{"compound": "zinc-blende Si₀.₅Ge₀.₅", "system": "+1% biaxial strain in the (001) plane, other dimensions held", "method": "GW (G0W0@PBEsol)", "calculated Eg [eV]": 0.90, "experiment": "Si0.5Ge0.5 (alloy, amorphous): optical gap = 1.43 eV (film, hydrogenated a-Si,Ge:H, about 50 at.% Ge, magnetron sputtered, Tauc plot)"}
{"compound": "ordered GaAs₀.₇₅Sb₀.₂₅", "space_group": "#121", "method": "PET-OMAD-S (machine-learned potential)", "E_f [eV/atom]": -0.25}